cubic ZnS:In (F-43m) with In_Zn on 1.56% of Zn sites, 4.0×10²⁰ cm⁻³, periodic array of neutral dopants, at the undoped r2SCAN lattice, no spin-orbit coupling
functional: r²SCAN
remark: not checked against measurements; a negative gap means that bands overlap; its carriers are neither clearly free nor bound
calculated lowest unoccupied minus highest occupied band energy in the doped supercell over the k-point set: -0.018 eV

rutile GeO2 (P42/mnm) with Mo on 6.25% of the Ge sites (2.2×10²¹ cm⁻³), periodic array of neutral dopants, at the undoped r2SCAN lattice, no spin-orbit coupling
functional: r²SCAN
remark: not checked against measurements; other states lie between the host-like edges
calculated lowest unoccupied minus highest occupied band energy in the doped supercell over the k-point set: 0.634 eV

InP (F-43m) with 6.25% of the In atoms replaced by Pb (1.2×10²¹ cm⁻³), periodic array of neutral dopants, at the undoped r2SCAN+rVV10 lattice, no spin-orbit coupling
functional: HSE06 on r2SCAN geometries
remark: not checked against measurements; a negative gap means that bands overlap; its carriers are neither clearly free nor bound
calculated lowest unoccupied minus highest occupied band energy in the doped supercell over the k-point set: -0.074 eV

MgZnO<sub>2</sub> (Pmc21) with W replacing 6.25% of the Mg atoms, i.e. 1.3×10²¹ W atoms per cm³, ordered alloy, periodic array of neutral dopants, at the undoped r2SCAN lattice, site symmetry m, no spin-orbit coupling
functional: r²SCAN
remark: not checked against measurements; another form is close in energy, and other methods may prefer it
calculated lowest unoccupied minus highest occupied band energy in the doped supercell over the k-point set: 0.566 eV

MoSe<sub>2</sub> (2H polytype, P63/mmc) containing 6.7×10²⁰ Hf atoms per cm³ on 4.17% of its Mo lattice sites, bulk layered crystal, periodic array of neutral dopants, at the undoped r2SCAN+rVV10 lattice, no spin-orbit coupling
functional: HSE06 on r2SCAN+rVV10 geometries
remark: not checked against measurements; its carriers are neither clearly free nor bound
calculated lowest unoccupied minus highest occupied band energy in the doped supercell over the k-point set: 0.121 eV

anatase TiO<sub>2</sub> (I41/amd) containing 1.8×10²¹ cm⁻³ substitutional Ce on Ti sites (6.25% site fraction), periodic array of neutral dopants, at the undoped r2SCAN lattice, no spin-orbit coupling
functional: HSE06 on r2SCAN geometries
remark: not checked against measurements; other states lie between the host-like edges
calculated lowest unoccupied minus highest occupied band energy in the doped supercell over the k-point set: 3.577 eV

heavily doped AlSb (F-43m) with 1.56% substitution of Al by C ([C] = 2.7×10²⁰ cm⁻³), periodic array of neutral dopants, at the undoped r2SCAN+rVV10 lattice, no spin-orbit coupling
functional: LAK on r2SCAN geometries
remark: not checked against measurements; a negative gap means that bands overlap
calculated lowest unoccupied minus highest occupied band energy in the doped supercell over the k-point set: -0.061 eV

P-4m2 phase of InAlP<sub>2</sub> with germanium substituted for 3.12% of its indium atoms (3.4×10²⁰ dopants per cm³), ordered alloy, periodic array of neutral dopants, at the undoped r2SCAN lattice, no spin-orbit coupling
functional: TASK on r2SCAN geometries
remark: not checked against measurements; other states lie between the host-like edges
calculated lowest unoccupied minus highest occupied band energy in the doped supercell over the k-point set: 0.004 eV